Simulation summary

tetragonal BaSr5GaBiO2 (space group P4/mmm, tetragonal) by SevenNet-l3i5 (machine-learned potential) → ΔE_f -1.42 eV/atom
orthorhombic HfTiSi4(010) surface (space group Amm2, orthorhombic), t_film = 3.6 Å by PBEsol → D(E) averaged from about 0.2 eV below to about 0.2 eV above E_F 0.930 states/eV per atom
rhombohedral yttrium(III) oxide (space group R-3c, rhombohedral) by r²SCAN → computed band gap 5.04 eV [measured: Y2O3 (Ia-3): band gap 5.5 eV]
tetragonal LiBeAs(100) surface (space group P4/nmm, tetragonal), t_film = 5.6 Å by AM05 → electron affinity χ 3.75 eV